formula, space group, case, functional, result
SnSi2Ge3, P3m1, "(11-20) facet, 8.1 Å layer with hydrogen surface passivation", MACE-MPA-0 (machine-learned potential), excess energy per unit surface area vs. the bulk and free H2 molecules 0.192 J/m^2
B2 NiBe, -, "(110) facet, slab thickness = 9.1 Å", DFT (PBEsol), density of states within about 0.2 eV of the Fermi energy 0.433 states/eV per atom